{"formula": "thallium lead indium iodide (Tl2PbIn2I6)", "sg": "C2/m, #12", "xc": "r2SCAN+rVV10", "closest Pb–I contact distance [Å]": 3.23, "closest In–I contact distance [Å]": 3.42, "closest Tl–I contact distance [Å]": 3.43}
{"formula": "magnesium iron oxide (MgFeO3)", "sg": "R-3, #148", "xc": "r2SCAN+U", "closest Fe–O contact distance [Å]": 1.90, "closest Mg–O contact distance [Å]": 2.03}
{"formula": "ordered HfIn0.8Al0.2", "sg": "P4/mmm, #123", "xc": "r2SCAN", "closest Hf–Al contact distance [Å]": 2.93, "first-neighbor distance r(Hf–Hf) [Å]": 3.08, "first-neighbor distance r(In–In) [Å]": 3.08}
{"formula": "ytterbium palladium oxide (YbPdO3)", "sg": "Cmcm, #63", "xc": "r2SCAN", "closest Pd–O contact distance [Å]": 1.98, "closest Yb–O contact distance [Å]": 2.26}
{"formula": "C15H9BrCrO3", "sg": "P-1, #2", "xc": "r2SCAN+rVV10", "closest H–C contact distance [Å]": 1.08, "closest C–O contact distance [Å]": 1.16, "first-neighbor distance r(C–C) [Å]": 1.38, "closest Cr–C contact distance [Å]": 1.82, "closest C–Br contact distance [Å]": 1.90}
{"formula": "Ca5Rh3 intermetallic", "sg": "P63/mcm, #193", "xc": "r2SCAN", "closest Ca–Rh contact distance [Å]": 2.86}
{"formula": "K6TcF12", "sg": "P-1", "xc": "r2SCAN", "closest Tc–F contact distance [Å]": 1.86, "first-neighbor distance r(F–F) [Å]": 1.96, "closest K–F contact distance [Å]": 2.45}
{"formula": "Rb2CuAlP2", "sg": "Ibam", "xc": "r2SCAN+rVV10", "closest Al–P contact distance [Å]": 2.42, "closest Cu–P contact distance [Å]": 2.50, "closest Rb–P contact distance [Å]": 3.23}
{"formula": "tantalum iridium nitride (Ta3IrN)", "sg": "Cmcm, #63", "xc": "r2SCAN", "closest Ta–N contact distance [Å]": 2.14, "closest Ta–Ir contact distance [Å]": 2.70}
{"formula": "calcium yttrium nitride (CaY5N6)", "sg": "C2/m, #12", "xc": "r2SCAN", "closest Y–N contact distance [Å]": 2.38, "closest Ca–N contact distance [Å]": 2.52}
{"formula": "KLuSiS4", "sg": "P21", "xc": "r2SCAN", "closest Si–S contact distance [Å]": 2.10, "closest Lu–S contact distance [Å]": 2.72, "closest K–S contact distance [Å]": 3.19}
{"formula": "K2MnZr2S6", "sg": "C2/m", "xc": "r2SCAN+rVV10", "closest Zr–S contact distance [Å]": 2.57, "closest Mn–S contact distance [Å]": 2.61, "closest K–S contact distance [Å]": 3.13}